Computed values

formula  symmetry  method  heat of formation [eV atom⁻¹]
Li₂NiO₃  C2/c, #15  r2SCAN+U  -1.51